DFT results

diffusion of the interstitial H along the Σ13 (510)[001] symmetric tilt grain boundary in diamond-cubic Si, charge 0 by DFT (PBEsol) (remark: not checked against measurements) => segregation energy ΔE_seg measured from the same defect in the bulk Si lattice (negative = attractive) -0.55 eV